tetragonal Ga$_{2}$GeTe (I$\bar{4}$2d, tetragonal), temperature: 300, mass of: Te, mass: 72.6 by Boltzmann equation in r2SCAN+rVV10, with Te's mass set to 72.6 -> Tr(κ$_{ph}$)/3 at T = 300 K from the phonon Boltzmann equation at the r2SCAN level, with one atomic species assigned a different mass 11.23 W/m·K, maximum directional κ$_{L}$ at 300 K from the r2SCAN phonon Boltzmann transport equation with one element's mass modified 11.57 W/m·K, lowest directional κ$_{L}$ at 300 K (r2SCAN, phonon BTE, mass of one element altered) 10.54 W/m·K, ratio of κ$_{ph}$ along the most conductive direction to that along the least conductive at 300 K with one element assigned a different mass (Boltzmann transport, r²SCAN meta-GGA) 1.10, orientationally averaged lattice thermal conductivity κ$_{l}$ at 300 K with monoisotopic elements and mass substitution on one species (Peierls–Boltzmann equation, r2SCAN) 11.51 W/m·K, average phonon linewidth-to-frequency ratio at 300 K from the r2SCAN Boltzmann transport equation with the mass of one element modified 0.89 %
orthorhombic Li$_{2}$PtO$_{2}$ (Immm, orthorhombic), temperature: 300, mass of: Li, mass: 23.0 by Boltzmann equation in r2SCAN, with Li's mass set to 23 -> Tr(κ$_{ph}$)/3 at T = 300 K from the phonon Boltzmann equation at the r2SCAN level, with one atomic species assigned a different mass 10.30 W/m·K, maximum directional κ$_{L}$ at 300 K from the r2SCAN phonon Boltzmann transport equation with one element's mass modified 16.01 W/m·K, lowest directional κ$_{L}$ at 300 K (r2SCAN, phonon BTE, mass of one element altered) 6.57 W/m·K, ratio of κ$_{ph}$ along the most conductive direction to that along the least conductive at 300 K with one element assigned a different mass (Boltzmann transport, r²SCAN meta-GGA) 2.43, orientationally averaged lattice thermal conductivity κ$_{l}$ at 300 K with monoisotopic elements and mass substitution on one species (Peierls–Boltzmann equation, r2SCAN) 10.52 W/m·K, average phonon linewidth-to-frequency ratio at 300 K from the r2SCAN Boltzmann transport equation with the mass of one element modified 2.43 %
trigonal TlPt$_{2}$Se$_{3}$ (P$\bar{3}$m1, trigonal), temperature: 300, mass of: Tl, mass: 300.0 by Boltzmann equation in r2SCAN, with Tl's mass set to 300 -> Tr(κ$_{ph}$)/3 at T = 300 K from the phonon Boltzmann equation at the r2SCAN level, with one atomic species assigned a different mass 2.30 W/m·K, maximum directional κ$_{L}$ at 300 K from the r2SCAN phonon Boltzmann transport equation with one element's mass modified 3.27 W/m·K, lowest directional κ$_{L}$ at 300 K (r2SCAN, phonon BTE, mass of one element altered) 0.37 W/m·K, ratio of κ$_{ph}$ along the most conductive direction to that along the least conductive at 300 K with one element assigned a different mass (Boltzmann transport, r²SCAN meta-GGA) 8.94, orientationally averaged lattice thermal conductivity κ$_{l}$ at 300 K with monoisotopic elements and mass substitution on one species (Peierls–Boltzmann equation, r2SCAN) 2.40 W/m·K, average phonon linewidth-to-frequency ratio at 300 K from the r2SCAN Boltzmann transport equation with the mass of one element modified 1.58 %
Er2Sn2O7 (Fd-3m), temperature: 300, mass of: Er, mass: 75.0 by Boltzmann equation in r2SCAN, with Er's mass set to 75 -> Tr(κ$_{ph}$)/3 at T = 300 K from the phonon Boltzmann equation at the r2SCAN level, with one atomic species assigned a different mass 4.42 W/m·K, maximum directional κ$_{L}$ at 300 K from the r2SCAN phonon Boltzmann transport equation with one element's mass modified 4.42 W/m·K, lowest directional κ$_{L}$ at 300 K (r2SCAN, phonon BTE, mass of one element altered) 4.42 W/m·K, ratio of κ$_{ph}$ along the most conductive direction to that along the least conductive at 300 K with one element assigned a different mass (Boltzmann transport, r²SCAN meta-GGA) 1.00, orientationally averaged lattice thermal conductivity κ$_{l}$ at 300 K with monoisotopic elements and mass substitution on one species (Peierls–Boltzmann equation, r2SCAN) 4.43 W/m·K, average phonon linewidth-to-frequency ratio at 300 K from the r2SCAN Boltzmann transport equation with the mass of one element modified 4.50 %
HgSnAs2 (I-42d), temperature: 300, mass of: Hg, mass: 112.4 by Boltzmann equation in r2SCAN+rVV10, with Hg's mass set to 112.4 (remark: without scattering by electrons) -> Tr(κ$_{ph}$)/3 at T = 300 K from the phonon Boltzmann equation at the r2SCAN level, with one atomic species assigned a different mass 1.55 W/m·K, maximum directional κ$_{L}$ at 300 K from the r2SCAN phonon Boltzmann transport equation with one element's mass modified 1.57 W/m·K, lowest directional κ$_{L}$ at 300 K (r2SCAN, phonon BTE, mass of one element altered) 1.49 W/m·K, ratio of κ$_{ph}$ along the most conductive direction to that along the least conductive at 300 K with one element assigned a different mass (Boltzmann transport, r²SCAN meta-GGA) 1.05, orientationally averaged lattice thermal conductivity κ$_{l}$ at 300 K with monoisotopic elements and mass substitution on one species (Peierls–Boltzmann equation, r2SCAN) 1.55 W/m·K, BTE-calculated LTC along the a axis at 300 K using r2SCAN with one element assigned a different mass 1.57 W/m·K
ZnBeO2 (I-42d), temperature: 300, mass of: Be, mass: 24.3 by Boltzmann equation in r2SCAN, with Be's mass set to 24.3 -> Tr(κ$_{ph}$)/3 at T = 300 K from the phonon Boltzmann equation at the r2SCAN level, with one atomic species assigned a different mass 25.97 W/m·K, maximum directional κ$_{L}$ at 300 K from the r2SCAN phonon Boltzmann transport equation with one element's mass modified 27.94 W/m·K, lowest directional κ$_{L}$ at 300 K (r2SCAN, phonon BTE, mass of one element altered) 22.03 W/m·K, ratio of κ$_{ph}$ along the most conductive direction to that along the least conductive at 300 K with one element assigned a different mass (Boltzmann transport, r²SCAN meta-GGA) 1.27, orientationally averaged lattice thermal conductivity κ$_{l}$ at 300 K with monoisotopic elements and mass substitution on one species (Peierls–Boltzmann equation, r2SCAN) 27.32 W/m·K, average phonon linewidth-to-frequency ratio at 300 K from the r2SCAN Boltzmann transport equation with the mass of one element modified 0.90 %
trigonal Sr$_{2}$Bi$_{2}$Se$_{5}$ (P$\bar{3}$m1, trigonal), temperature: 300, mass of: Se, mass: 127.6 by Boltzmann equation in r2SCAN+rVV10, with Se's mass set to 127.6 -> Tr(κ$_{ph}$)/3 at T = 300 K from the phonon Boltzmann equation at the r2SCAN level, with one atomic species assigned a different mass 1.69 W/m·K, maximum directional κ$_{L}$ at 300 K from the r2SCAN phonon Boltzmann transport equation with one element's mass modified 2.20 W/m·K, lowest directional κ$_{L}$ at 300 K (r2SCAN, phonon BTE, mass of one element altered) 0.67 W/m·K, ratio of κ$_{ph}$ along the most conductive direction to that along the least conductive at 300 K with one element assigned a different mass (Boltzmann transport, r²SCAN meta-GGA) 3.26, orientationally averaged lattice thermal conductivity κ$_{l}$ at 300 K with monoisotopic elements and mass substitution on one species (Peierls–Boltzmann equation, r2SCAN) 1.70 W/m·K, average phonon linewidth-to-frequency ratio at 300 K from the r2SCAN Boltzmann transport equation with the mass of one element modified 2.09 %
monoclinic Li$_{5}$TaO$_{5}$ (C2/m, monoclinic), temperature: 300, mass of: Ta, mass: 92.9 by Boltzmann equation in r2SCAN, with Ta's mass set to 92.9 -> Tr(κ$_{ph}$)/3 at T = 300 K from the phonon Boltzmann equation at the r2SCAN level, with one atomic species assigned a different mass 5.35 W/m·K, maximum directional κ$_{L}$ at 300 K from the r2SCAN phonon Boltzmann transport equation with one element's mass modified 7.50 W/m·K, lowest directional κ$_{L}$ at 300 K (r2SCAN, phonon BTE, mass of one element altered) 4.13 W/m·K, ratio of κ$_{ph}$ along the most conductive direction to that along the least conductive at 300 K with one element assigned a different mass (Boltzmann transport, r²SCAN meta-GGA) 1.81, orientationally averaged lattice thermal conductivity κ$_{l}$ at 300 K with monoisotopic elements and mass substitution on one species (Peierls–Boltzmann equation, r2SCAN) 5.39 W/m·K, average phonon linewidth-to-frequency ratio at 300 K from the r2SCAN Boltzmann transport equation with the mass of one element modified 4.53 %
rhombohedral Mg$_{3}$Al$_{2}$Se$_{6}$ (R$\bar{3}$m, rhombohedral), temperature: 300, mass of: Mg, mass: 40.0 by Boltzmann equation in r2SCAN+rVV10, with Mg's mass set to 40 -> Tr(κ$_{ph}$)/3 at T = 300 K from the phonon Boltzmann equation at the r2SCAN level, with one atomic species assigned a different mass 4.26 W/m·K, orientationally averaged lattice thermal conductivity κ$_{l}$ at 300 K with monoisotopic elements and mass substitution on one species (Peierls–Boltzmann equation, r2SCAN) 4.39 W/m·K, average phonon linewidth-to-frequency ratio at 300 K from the r2SCAN Boltzmann transport equation with the mass of one element modified 1.68 %, off-diagonal share of the phonon thermal conductivity at 300 K from r2SCAN Boltzmann transport with one atomic species assigned a different mass 4.39 %, 4-phonon to total scattering rate ratio τ$_{4ph}$⁻¹/τ$_{tot}$⁻¹ for heat-carrying modes with one element's mass rescaled (phonon BTE, r2SCAN, 300 K) 8.7 %, Λ$_{50}$ at 300 K (phonon BTE, r2SCAN, mass of one element changed) 19.0 nm
Mo2SeS3 (P21/m), temperature: 300, mass of: Se, mass: 32.1 by Boltzmann equation in r2SCAN+rVV10, with Se's mass set to 32.1 -> Tr(κ$_{ph}$)/3 at T = 300 K from the phonon Boltzmann equation at the r2SCAN level, with one atomic species assigned a different mass 58.55 W/m·K, maximum directional κ$_{L}$ at 300 K from the r2SCAN phonon Boltzmann transport equation with one element's mass modified 92.21 W/m·K, lowest directional κ$_{L}$ at 300 K (r2SCAN, phonon BTE, mass of one element altered) 3.09 W/m·K, ratio of κ$_{ph}$ along the most conductive direction to that along the least conductive at 300 K with one element assigned a different mass (Boltzmann transport, r²SCAN meta-GGA) 29.84, orientationally averaged lattice thermal conductivity κ$_{l}$ at 300 K with monoisotopic elements and mass substitution on one species (Peierls–Boltzmann equation, r2SCAN) 69.90 W/m·K, average phonon linewidth-to-frequency ratio at 300 K from the r2SCAN Boltzmann transport equation with the mass of one element modified 0.19 %
monoclinic AgZn$_{2}$GaSe$_{4}$ (Cm, monoclinic), temperature: 300, grain: 20, mass of: Zn, mass: 112.4 by Boltzmann equation in r2SCAN+rVV10, with Zn's mass set to 112.4 -> Tr(κ$_{ph}$)/3 at T = 300 K from the phonon Boltzmann equation at the r2SCAN level, with one atomic species assigned a different mass 1.19 W/m·K, maximum directional κ$_{L}$ at 300 K from the r2SCAN phonon Boltzmann transport equation with one element's mass modified 1.59 W/m·K, lowest directional κ$_{L}$ at 300 K (r2SCAN, phonon BTE, mass of one element altered) 0.96 W/m·K, ratio of κ$_{ph}$ along the most conductive direction to that along the least conductive at 300 K with one element assigned a different mass (Boltzmann transport, r²SCAN meta-GGA) 1.66, orientationally averaged lattice thermal conductivity κ$_{l}$ at 300 K with monoisotopic elements and mass substitution on one species (Peierls–Boltzmann equation, r2SCAN) 1.20 W/m·K, average phonon linewidth-to-frequency ratio at 300 K from the r2SCAN Boltzmann transport equation with the mass of one element modified 4.40 %
triclinic AgCdO$_{2}$ (P$\bar{1}$, triclinic), temperature: 300, grain: 20, mass of: Ag, mass: 197.0 by Boltzmann equation in r2SCAN, with Ag's mass set to 197 -> Tr(κ$_{ph}$)/3 at T = 300 K from the phonon Boltzmann equation at the r2SCAN level, with one atomic species assigned a different mass 6.11 W/m·K, maximum directional κ$_{L}$ at 300 K from the r2SCAN phonon Boltzmann transport equation with one element's mass modified 8.50 W/m·K, lowest directional κ$_{L}$ at 300 K (r2SCAN, phonon BTE, mass of one element altered) 4.32 W/m·K, ratio of κ$_{ph}$ along the most conductive direction to that along the least conductive at 300 K with one element assigned a different mass (Boltzmann transport, r²SCAN meta-GGA) 1.97, orientationally averaged lattice thermal conductivity κ$_{l}$ at 300 K with monoisotopic elements and mass substitution on one species (Peierls–Boltzmann equation, r2SCAN) 6.17 W/m·K, average phonon linewidth-to-frequency ratio at 300 K from the r2SCAN Boltzmann transport equation with the mass of one element modified 1.98 %
tetragonal CdZn$_{3}$Te$_{4}$ (I$\bar{4}$2m, tetragonal), temperature: 300, mass of: Cd, mass: 200.6 by Boltzmann equation in r2SCAN, with Cd's mass set to 200.6 -> Tr(κ$_{ph}$)/3 at T = 300 K from the phonon Boltzmann equation at the r2SCAN level, with one atomic species assigned a different mass 5.24 W/m·K, maximum directional κ$_{L}$ at 300 K from the r2SCAN phonon Boltzmann transport equation with one element's mass modified 5.39 W/m·K, lowest directional κ$_{L}$ at 300 K (r2SCAN, phonon BTE, mass of one element altered) 4.94 W/m·K, ratio of κ$_{ph}$ along the most conductive direction to that along the least conductive at 300 K with one element assigned a different mass (Boltzmann transport, r²SCAN meta-GGA) 1.09, orientationally averaged lattice thermal conductivity κ$_{l}$ at 300 K with monoisotopic elements and mass substitution on one species (Peierls–Boltzmann equation, r2SCAN) 5.36 W/m·K, average phonon linewidth-to-frequency ratio at 300 K from the r2SCAN Boltzmann transport equation with the mass of one element modified 1.15 %
orthorhombic Sc$_{3}$AlO$_{6}$ (Cmc2$_{1}$, orthorhombic), temperature: 300, mass of: Sc, mass: 138.9 by Boltzmann equation in r2SCAN, with Sc's mass set to 138.9 -> Tr(κ$_{ph}$)/3 at T = 300 K from the phonon Boltzmann equation at the r2SCAN level, with one atomic species assigned a different mass 3.96 W/m·K, maximum directional κ$_{L}$ at 300 K from the r2SCAN phonon Boltzmann transport equation with one element's mass modified 5.13 W/m·K, lowest directional κ$_{L}$ at 300 K (r2SCAN, phonon BTE, mass of one element altered) 2.81 W/m·K, ratio of κ$_{ph}$ along the most conductive direction to that along the least conductive at 300 K with one element assigned a different mass (Boltzmann transport, r²SCAN meta-GGA) 1.82, orientationally averaged lattice thermal conductivity κ$_{l}$ at 300 K with monoisotopic elements and mass substitution on one species (Peierls–Boltzmann equation, r2SCAN) 3.96 W/m·K, average phonon linewidth-to-frequency ratio at 300 K from the r2SCAN Boltzmann transport equation with the mass of one element modified 2.55 %
orthorhombic Os$_{2}$Ge$_{3}$ (Pbcn, orthorhombic), temperature: 300, mass of: Os, mass: 101.1 by Boltzmann equation in r2SCAN, with Os's mass set to 101.1 -> Tr(κ$_{ph}$)/3 at T = 300 K from the phonon Boltzmann equation at the r2SCAN level, with one atomic species assigned a different mass 3.84 W/m·K, maximum directional κ$_{L}$ at 300 K from the r2SCAN phonon Boltzmann transport equation with one element's mass modified 4.69 W/m·K, lowest directional κ$_{L}$ at 300 K (r2SCAN, phonon BTE, mass of one element altered) 3.18 W/m·K, ratio of κ$_{ph}$ along the most conductive direction to that along the least conductive at 300 K with one element assigned a different mass (Boltzmann transport, r²SCAN meta-GGA) 1.48, orientationally averaged lattice thermal conductivity κ$_{l}$ at 300 K with monoisotopic elements and mass substitution on one species (Peierls–Boltzmann equation, r2SCAN) 3.93 W/m·K, average phonon linewidth-to-frequency ratio at 300 K from the r2SCAN Boltzmann transport equation with the mass of one element modified 1.28 %
stannite Cu$_{2}$CdGeS$_{4}$, temperature: 300, mass of: Cd, mass: 65.4 by Boltzmann equation in r2SCAN, with Cd's mass set to 65.4 -> Tr(κ$_{ph}$)/3 at T = 300 K from the phonon Boltzmann equation at the r2SCAN level, with one atomic species assigned a different mass 5.75 W/m·K, maximum directional κ$_{L}$ at 300 K from the r2SCAN phonon Boltzmann transport equation with one element's mass modified 6.09 W/m·K, lowest directional κ$_{L}$ at 300 K (r2SCAN, phonon BTE, mass of one element altered) 5.07 W/m·K, ratio of κ$_{ph}$ along the most conductive direction to that along the least conductive at 300 K with one element assigned a different mass (Boltzmann transport, r²SCAN meta-GGA) 1.20, orientationally averaged lattice thermal conductivity κ$_{l}$ at 300 K with monoisotopic elements and mass substitution on one species (Peierls–Boltzmann equation, r2SCAN) 5.79 W/m·K, average phonon linewidth-to-frequency ratio at 300 K from the r2SCAN Boltzmann transport equation with the mass of one element modified 2.84 %